* rhombohedral Ba2CaB6O12 [R-3], at 300 K: r²SCAN κL along a 2.1 W/mK, phonon thermal conductivity along b 2.1 W/mK, c-axis lattice thermal conductivity 1.9 W/mK
* 2H-MoSe2 [P63/mmc], electrons: HSE06 + spin-orbit coupling thermopower at 900 K for a doping level of 1e+18 cm⁻³ -772 μV/K, thermopower at 900 K for a doping level of 1e+19 cm⁻³ -575 μV/K, thermopower at 900 K for a doping level of 1e+20 cm⁻³ -377 μV/K, thermopower at 900 K for a doping level of 1e+21 cm⁻³ -186 μV/K
* tetragonal Zn5In2S8 [I-4m2]: HSE06 clamped-ion dielectric permittivity ε(∞) 5.28, refractive index (RI) 2.30, optical anisotropy Δn 0.007, normal-incidence reflectance below the band gap 0.155, electronic dipole polarizability 45.5 Å³ per formula unit
* LaCu4P3 [P4/nmm]: r²SCAN electron-phonon coupling parameter λep 0.24, proportion of the total e-ph coupling strength λ carried by the three lowest-lying branches 11 %, superconducting transition temperature 0.00 K, Tc (anisotropic) 0.00 K, Sommerfeld constant γ including the electron-phonon factor (1 + λ) 3.6 mJ/(K² mol of formula units), spin-summed density of states at the Fermi energy 0.15 per eV per atom
* orthorhombic Hg2ZnS3 [Cmc21]: HSE06 clamped-ion dielectric permittivity ε(∞) 6.63, refractive index (RI) 2.58, optical anisotropy Δn 0.006, normal-incidence reflectance below the band gap 0.194, electronic dipole polarizability 22.1 Å³ per formula unit
* ScSiSe3 [R-3], at 600 K: r2SCAN+rVV10 median speed of the phonons responsible for heat conduction along the easiest heat-flow direction 2.2 km/s, median lifetime of phonons carrying heat along the best-conducting direction 10 ps
* Ce(SO4)2·4H2O [Fddd], holes: r2SCAN + spin-orbit coupling (remark: The undoped crystal's own electrons and holes change the coefficient by 10 μV/K or more up to 10¹⁸ per cm³ at 900 K, and the second set's often at heavier doping and lower temperature too. Those values hang on the gap, and on giving electrons and holes the same relaxation time. r2SCAN usually makes a gap too narrow. HSE06 gives these bands a gap of 2.56 eV; The holes are so heavy that they may hop rather than move in bands, which the calculation assumes) thermopower at 600 K for a doping level of 1e+18 cm⁻³ 826 μV/K, thermopower at 600 K for a doping level of 1e+19 cm⁻³ 628 μV/K, thermopower at 600 K for a doping level of 1e+20 cm⁻³ 430 μV/K, thermopower at 600 K for a doping level of 1e+21 cm⁻³ 232 μV/K
* cubic Ni2VAl [Fm-3m]: r²SCAN pressure coefficient of the highest-frequency mode 2.9 cm-1/GPa, mode Grüneisen parameter γ of the highest optical phonon 1.69, minimum mode Grüneisen parameter for frequencies at or above 50 cm-1 1.69, bulk modulus 200 GPa